Formula & Symmetry & Theory & Imaginary part of the interband dielectric function at 0.5 eV & Imaginary part of the interband dielectric function at 0.75 eV & Imaginary part of the interband dielectric function at 1 eV & Imaginary part of the interband dielectric function at 1.25 eV & Imaginary part of the interband dielectric function at 1.5 eV & Imaginary part of the interband dielectric function at 2 eV \\
\hline
LiRhAl$_2$ & Fm-3m & r²SCAN & 43 & 31 & 12 & 5.8 & 3.7 & 2.6 \\